crystal, symmetry, functional, absorption of a small sphere in water (400 to 700 nm) [μm²/μm³], absorption of a small sphere in water (700 to 1350 nm) [μm²/μm³]
Ga3Pd4ScCa2, "P-4m2, tetragonal", DFT (r2SCAN), 27, 5.4
PdMoZr2, "P4/mmm, tetragonal", DFT (r2SCAN), 12, 4.6